adsorbate-free Co (0001) facet, S atom (in CH3O2S; bonded to 2 O and C, and to Co of the surface) of reacted MeSO3H (split into CH3O2S (on Co) and OH (on Co)), coverage 1.19 per nm² / r2SCAN+rVV10 (remark: other products may be lower) / shortest S–O bond length 1.50 Å / length of the longest sulfur–oxygen bond 1.56 Å / S-C bond distance 1.79 Å / S–Co bond length to the surface 2.11 Å / vertical distance above the highest heavy atom of the adsorbate-free surface 1.9 Å